Computed values

A C atom (bonded to 2 H, C and Al; C-C 1.54 Å, C-Al 1.98 Å) of intact adsorbed AlEt3 on clean monoclinic HfO2(-111) slab (0.76 nm⁻² coverage) was studied in r2SCAN ΔSCF on r2SCAN+rVV10 geometries (remark: not checked against measurements), where its core-level C 1s binding-energy shift (relative to C bonded to 2 H, C and Al in gaseous AlEt3) equals -1.24 eV, its initial-state part of the C 1s shift (relative to C bonded to 2 H, C and Al in gaseous AlEt3) equals -0.34 eV and its final-state (screening) part of the C 1s shift (relative to C bonded to 2 H, C and Al in gaseous AlEt3) equals -0.90 eV. Within PBEsol ΔSCF on r2SCAN+rVV10 geometries, a C atom (in C4H13N2Zr; bonded to 3 H and N; C-N 1.45 Å; one of 3 alike) of the adsorbed product of the step O-Zr(NMe2)3* → O-ZrH(NMe2)2* + MeN=CH2 (earlier: Zr(NMe2)4 binds at O-H and loses NMe2 as HNMe2) on α-cristobalite SiO2(101) slab with single (Q3) silanols at a coverage of 4.9 nm⁻² (0.61 nm⁻² coverage) (remark: not checked against measurements; the product may have lower forms) is found to have a core-level C 1s binding-energy shift (relative to C bonded to 3 H and N in gaseous Zr(NMe2)4) of -0.08 eV. Within r2SCAN ΔSCF on r2SCAN+rVV10 geometries, a C atom (in C2H2; bonded to H and C, and to Si of the surface; one of 2 alike) of reacted C2H2 (inserted into a surface Si-Si bond) on H-terminated Si(100)-(2×1) (one H per dimer atom) (0.85 nm⁻² coverage) (remark: not checked against measurements; other products may be lower; less sure, as electrons probably drifted into a level that the hole pulls down) is found to have a core-level C 1s binding-energy shift (relative to C bonded to H and C in gaseous C2H2) of -2.89 eV and a final-state (screening) part of the C 1s shift (relative to C bonded to H and C in gaseous C2H2) of -3.29 eV. Within PBEsol ΔSCF on r2SCAN geometries, a pair made of a C substitutional on Al and a F substitutional on O in alpha-alumina (charge +2, atom: C with 3 O at 1.30 to 1.31 Å, part of the defect) (remark: such values missed their lab check; less sure, as charge may have moved towards the hole) is found to have a core-level C 1s binding-energy shift (relative to C on Al's site at charge +1) of 0.36 eV. A C atom (bonded to 3 H and Al; one of 3 alike) of intact adsorbed AlMe3 on β-Si3N4(0001) surface with 6.0 NH2 and 6.0 NH groups per nm² (0.67 nm⁻² coverage) was studied in HSE06 ΔSCF on r2SCAN+rVV10 geometries (remark: not checked against measurements), where its core-level C 1s binding-energy shift (relative to C bonded to 3 H and Al in gaseous AlMe3) equals -2.55 eV. Within RPBE ΔSCF on r2SCAN+rVV10 geometries, a C atom (bonded to 3 H and N; one of 8 alike) of intact adsorbed Ti(NMe2)4 on bare Ru(0001) (coverage 0.99 per nm²) (remark: not checked against measurements) is found to have a core-level C 1s binding-energy shift (relative to C bonded to 3 H and N in gaseous Ti(NMe2)4, after adding the adsorbate-free surface's work function) of -0.57 eV. Within HSE06 ΔSCF, an added C atom (bonded to 1 H at 1.10 Å, 1 O at 1.47 Å and 2 Si at 1.84 to 1.97 Å; 1.0 Å into the amorphous SiO2 from the interface at the Si face (0001) of 4H-SiC) at interstitial C (charge 0; 1.0 Å into the amorphous SiO2 from the interface at the Si face (0001) of 4H-SiC) in a stack of SiO2/4H-SiC (polar faces) (remark: atoms' shifts narrowly missed their lab check; one small model of the interface; a bond of the stack has broken; includes this model's interface dipole) is found to have a core-level C 1s binding-energy shift (relative to the mean line inside the 4H-SiC without the defect) of 1.63 eV. A C atom (in C6H17N2OZr; bonded to 3 H and N; one of 2 alike) of the adsorbed product of the step O-Zr(NEtMe)3* + H2O → O-Zr(NEtMe)2(OH)* + HNEtMe (earlier: Zr(NEtMe)4 binds at O-H and loses NEtMe as HNEtMe) on hydroxyl-covered monoclinic ZrO2(-111) with a bridging OH density of 4.5 × 10¹⁴ cm⁻² (0.75 nm⁻² coverage) was studied in HSE06 ΔSCF on r2SCAN+rVV10 geometries (remark: not checked against measurements; the product may have lower forms), where its core-level C 1s binding-energy shift (relative to C bonded to 3 H and N in gaseous Zr(NEtMe)4) equals -0.54 eV. Within RPBE ΔSCF on r2SCAN+rVV10 geometries, a C atom (bonded to H, 2 C and Ru; one of 4 alike) of intact adsorbed tricarbonyl(1,3-cyclohexadiene)ruthenium on clean RuAl(110) slab (1.00 nm⁻² coverage) (remark: not checked against measurements) is found to have a core-level C 1s binding-energy shift (relative to C bonded to H, 2 C and Ru in gaseous Ru(chd)(CO)3, 1.43, 1.51 and 2.22 Å from its heavy neighbours, after adding the adsorbate-free surface's work function) of -1.63 eV. A pair made of Al on a lattice site and O on a lattice site in cubic diamond (carbon) (charge -1, atom: C with 3 C at 1.48 to 1.55 Å and 1 Al at 2.23 Å, 2.2 Å from the defect) was studied in PBEsol ΔSCF on r2SCAN geometries (remark: such values missed their lab check), where its core-level C 1s binding-energy shift (relative to the perfect crystal) equals -3.52 eV. A C atom (in C4H10Al; bonded to 2 H, C and Al) of reacted AlEt3 (split into C4H10Al (on Ir and O) and C2H5 (on O)) on O-covered Ir(111) (0.25 ML, fcc sites, 2×2) (0.98 nm⁻² coverage) was studied in PBEsol ΔSCF on r2SCAN+rVV10 geometries (remark: not checked against measurements; other products may be lower), where its core-level C 1s binding-energy shift (relative to C bonded to 2 H, C and Al in gaseous AlEt3, after adding the adsorbate-free surface's work function) equals -0.53 eV. Within r2SCAN ΔSCF on r2SCAN+rVV10 geometries, a C atom (in C2H5; bonded to 3 H and C, and to Mo of the surface) of reacted GaEt3 (split into C4H10Ga (on Mo) and C2H5 (on Mo)) on clean Mo(110) surface (0.89 nm⁻² coverage) (remark: not checked against measurements; other products may be lower) is found to have a core-level C 1s binding-energy shift (relative to C bonded to 3 H and C in gaseous GaEt3, after adding the adsorbate-free surface's work function) of -0.65 eV, an initial-state part of the C 1s shift (relative to C bonded to 3 H and C in gaseous GaEt3, after adding the adsorbate-free surface's work function) of 2.20 eV and a final-state (screening) part of the C 1s shift (relative to C bonded to 3 H and C in gaseous GaEt3, after adding the adsorbate-free surface's work function) of -2.85 eV. A C atom (bonded to 3 H and Ga; C-Ga 1.95 Å) of intact adsorbed GaMe3 on InGaZnO4 (amorphous, bare surface) (0.86 nm⁻² coverage) was studied in r2SCAN ΔSCF on r2SCAN+rVV10 geometries (remark: not checked against measurements; one small patch, and a learned potential made the glass; at best metastable, as a reacted form is lower), where its core-level C 1s binding-energy shift (relative to C bonded to 3 H and Ga in gaseous GaMe3) equals -0.49 eV, its initial-state part of the C 1s shift (relative to C bonded to 3 H and Ga in gaseous GaMe3) equals 0.51 eV and its final-state (screening) part of the C 1s shift (relative to C bonded to 3 H and Ga in gaseous GaMe3) equals -1.00 eV. Within PBEsol ΔSCF on r2SCAN+rVV10 geometries, a C atom (in C8H23N4Ti; bonded to 3 H and N; one of 6 alike) of reacted Ti(NMe2)4 (split into C8H23N4Ti (on W) and H (on W)) on bare W(110) (coverage 0.88 per nm²) (remark: not checked against measurements; other products may be lower; the hole is probably overscreened in this small cell; a charge-transfer final state, so the main line may lie higher) is found to have a core-level C 1s binding-energy shift (relative to C bonded to 3 H and N in gaseous Ti(NMe2)4, after adding the adsorbate-free surface's work function) of 0.54 eV. A C atom (in C2H6Al; bonded to 3 H and Al) of reacted AlHMe2 (split into C2H6Al (on Rh) and H (on Rh)) on clean Rh(111) surface (1.01 nm⁻² coverage) was studied in PBEsol ΔSCF on r2SCAN+rVV10 geometries (remark: not checked against measurements; other products may be lower), where its core-level C 1s binding-energy shift (relative to C bonded to 3 H and Al in gaseous AlHMe2, after adding the adsorbate-free surface's work function) equals -1.13 eV. A C atom (in C5H3F6O2; bonded to H and 2 C) of reacted hexafluoroacetylacetone (enol) (turned into C5H3F6O2 (with H from the slab, on Si)) on Si0.5Ge0.5(100)-(2×1):H with one H per dimer atom (0.82 nm⁻² coverage) was studied in HSE06 ΔSCF on r2SCAN+rVV10 geometries (remark: not checked against measurements; one random arrangement of the alloy; other products may be lower), where its core-level C 1s binding-energy shift (relative to C bonded to H and 2 C in gaseous Hhfac) equals -2.29 eV.